## trigonal iridium ditelluride(10-10) surface, slab thickness = 6.8 Å
DFT (PBE) results
DOS near EF (about ±0.2 eV): 0.352 states/eV per atom

## TiVSi4 in P2/c, (001) surface, 4.1 Å film
revPBE results
DOS near EF (about ±0.2 eV): 0.703 states/eV per atom

## ordered Hf0.5Ti0.5Si2(001) surface in P2/c, no. 13, slab thickness = 8.4 Å
DFT (PBEsol) results
DOS near EF (about ±0.2 eV): 0.541 states/eV per atom

## WC-type molybdenum phosphide(11-20) surface, slab thickness = 11.2 Å
DFT (PBE) results
DOS near EF (about ±0.2 eV): 0.707 states/eV per atom

## Cr in Im-3m
r2SCAN+rVV10 results
DOS near EF (about ±0.2 eV): 0.617 states/eV per atom
mean Fermi speed: 5.673 10⁵ m/s

## Hf2ZrSe4Te2 in C2/m, no. 12, atomically thin sheet, 2 layers thick
vdW-DF-cx results
remark: doubtful
DOS near EF (about ±0.2 eV): 0.140 states/eV per atom

## RuPt4(001) surface in Immm, no. 71, slab thickness = 20.7 Å
DFT (PBEsol) results
DOS near EF (about ±0.2 eV): 1.174 states/eV per atom

## NaMnSb(100) surface in P4/nmm, no. 129, slab thickness = 6.5 Å
DFT (PBEsol) results
remark: not the ground state
DOS near EF (about ±0.2 eV): 0.442 states/eV per atom
DOS spin polarization near EF: 41.03 %
maximum site-projected spin moment: 3.093 Bohr magnetons

## ordered Ta0.5Nb0.5N in P-6m2, no. 187
DFT (PBE) results
remark: doubtful
DOS near EF (about ±0.2 eV): 0.064 states/eV per atom

## CuAuSn in I4/mmm, no. 139
DFT (PBEsol) results
DOS near EF (about ±0.2 eV): 0.297 states/eV per atom

## Ca2Ag7(001) surface in Cmcm, no. 63, slab thickness = 21.4 Å
SCAN results
DOS near EF (about ±0.2 eV): 0.392 states/eV per atom

## MgHg2 in C2/m
DFT (r2SCAN) results
DOS near EF (about ±0.2 eV): 0.299 states/eV per atom